r²SCAN run on GaZn2Ta (P4/mmm, #123) finished: modulus of elasticity in shear = 90.4 GPa, E = 225 GPa, ν = 0.25, density = 10.7 g cm⁻³, bulk modulus = 148 GPa, A^U = 0.02
r²SCAN+U run on MnKRbF6 (F-43m, #216) finished: modulus of elasticity in shear = 10.0 GPa, E = 26.1 GPa, ν = 0.30, density = 3.39 g cm⁻³, bulk modulus = 21.8 GPa, A^U = 0.02
r²SCAN run on Ir4Mg7La3 (C2/m, #12) finished: modulus of elasticity in shear = 29.9 GPa, E = 79.3 GPa, ν = 0.33, density = 7.46 g cm⁻³, bulk modulus = 74.8 GPa, A^U = 0.57
r²SCAN+rVV10 run on K2YbCdAs2 (P-4m2) finished: modulus of elasticity in shear = 17.0 GPa, E = 43.0 GPa, ν = 0.26, density = 4.94 g cm⁻³, bulk modulus = 30.3 GPa, A^U = 0.67
r²SCAN run on W2Ru5Ir (Amm2) finished: modulus of elasticity in shear = 195 GPa, E = 492 GPa, ν = 0.26, density = 15.7 g cm⁻³, bulk modulus = 343 GPa, A^U = 0.03
r²SCAN run on Ag3Sb (Pmmn, #59) finished: modulus of elasticity in shear = 19.2 GPa, E = 53.4 GPa, ν = 0.39, density = 9.50 g cm⁻³, bulk modulus = 83.5 GPa, A^U = 0.41 [measured: Ag3Sb (dyscrasite): density = 9.74 g/cm³ (natural mineral)]
r²SCAN run on Sr3Ca3Ag4 (Amm2) finished: modulus of elasticity in shear = 12.3 GPa, E = 32.5 GPa, ν = 0.32, density = 4.25 g cm⁻³, bulk modulus = 29.4 GPa, A^U = 0.67
r²SCAN run on Y4O4S3 (Amm2, #38) finished: modulus of elasticity in shear = 49.5 GPa, E = 128 GPa, ν = 0.29, density = 4.61 g cm⁻³, bulk modulus = 101 GPa, A^U = 1.0
r²SCAN+rVV10 run on VSb2Se4 (C2/m, #12) finished: modulus of elasticity in shear = 11.7 GPa, E = 30.6 GPa, ν = 0.31, density = 5.54 g cm⁻³, bulk modulus = 22.1 GPa, A^U = 10
r²SCAN run on Zn2MoO7Se (P21, #4) finished: modulus of elasticity in shear = 21.3 GPa, E = 55.6 GPa, ν = 0.30, density = 4.53 g cm⁻³, bulk modulus = 43.0 GPa, A^U = 0.93 [measured: density = 4.545 g/cm³ (monoclinic, X-ray density)]
r²SCAN+rVV10 run on Zn2Au2Ba3Sb4 (P-3m1, #164) finished: modulus of elasticity in shear = 25.2 GPa, E = 64.9 GPa, ν = 0.29, density = 7.18 g cm⁻³, bulk modulus = 49.0 GPa, A^U = 0.72
r²SCAN run on MgRhB (P6222) finished: modulus of elasticity in shear = 82.4 GPa, E = 213 GPa, ν = 0.29, density = 6.16 g cm⁻³, bulk modulus = 171 GPa, A^U = 0.37
r²SCAN run on Al2CaSi2O8 (P-1, #2) finished: modulus of elasticity in shear = 41.3 GPa, E = 108 GPa, ν = 0.31, density = 2.71 g cm⁻³, bulk modulus = 87.4 GPa, A^U = 1.0 [measured: Al2CaSi2O8 (Ca-feldspar, P-1): shear modulus = 38 GPa, Young's modulus = 99 GPa, Poisson's ratio = 0.303; Al2CaSi2O8 (anorthite P-1): bulk modulus = 83.3 GPa (single crystal, isothermal, K' fixed at 4, Al-Si order parameter 0.92, single-crystal X-ray diffraction); Al2CaSi2O8 (anorthite, P-1): density = 2.765 g/cm³ (at STP)]
r²SCAN+rVV10 run on C6H8N2O2 (P21/c, #14) finished: modulus of elasticity in shear = 7.4 GPa, E = 19.3 GPa, ν = 0.31, density = 1.56 g cm⁻³, bulk modulus = 15.6 GPa, A^U = 13
r²SCAN run on PtSiS (Pca21, #29) finished: modulus of elasticity in shear = 90.7 GPa, E = 228 GPa, ν = 0.26, density = 8.64 g cm⁻³, bulk modulus = 156 GPa, A^U = 0.35
r²SCAN run on V4MoCr3 (Pmmm) finished: modulus of elasticity in shear = 69.1 GPa, E = 177 GPa, ν = 0.28, density = 7.20 g cm⁻³, bulk modulus = 134 GPa, A^U = 0.76